| crystal | case | functional | remark | result |
|---|---|---|---|---|
| the reaction Ru(cymene)(tmm)* + O* → Ru(cyclo[C(CH(CH3)2)CHCHC(CH2)CHCH])(tmm)* + OH* on Ru(0001) precovered with 5.0 O per nm² | 1.59 nm² cell, cymene: p-cymene, tmm: trimethylenemethane | harmonic transition-state theory on r²SCAN+rVV10//rev-vdW-DF2 | the same calculation in rev-vdW-DF2 missed its lab check on clean surfaces' barriers; may be too fast, as any rise to the separated fragments isn't counted | log10 of the forward rate coefficient in s⁻¹ per surface site at 200 °C, for unit coverages of the reactants 1.2; log10 of the forward rate coefficient in s⁻¹ per surface site at 300 °C, for unit coverages of the reactants 3.3; log10 of the forward rate coefficient in s⁻¹ per surface site at 400 °C, for unit coverages of the reactants 4.8 |
| HCOOH* decomposition to CHOH* + O* over Ir(111) in the presence of coadsorbed ethylcyclopentadienyl (EtCp) at 1.2 nm⁻² | 1.61 nm² of surface per periodic cell | harmonic transition-state theory on optB88-vdW//rev-vdW-DF2 | the same calculation in rev-vdW-DF2 missed its lab check on clean surfaces' barriers | log10(kf/s⁻¹) at 200 °C 4.0; log10(kf/s⁻¹) at 300 °C 5.4; log10(kf/s⁻¹) at 400 °C 6.4; lg(k_rev/s⁻¹) at 300 °C, site-normalised, unit coverages 7.5 |